First-principles data

Compound & Symmetry & Theory & Specific heat at constant volume at 298 K [J/(g K)] \\
\hline
monoclinic NaCu$_{2}$(SeO$_{4}$)$_{2}$(OH)$_{2}$ & C2/m & r²SCAN & 0.615 \\
monoclinic BaMnGaF$_{7}$ & C2/c & r2SCAN+U & 0.543 \\